First-principles data

Within HSE06, near-interface C interstitial in the nitrided SiO₂/4H-SiC(112̄0) stack (4H-SiC side of interface 2, 7.3 Å deep, C_1Si_2 in the +2 state, C_1Si_3 in the -2 state) (remark: one site in one model; this method missed its lab check) is found to have an isotropic C1̄3 hyperfine coupling of the atom with the most spin at charge state +1 of 32.7 MHz.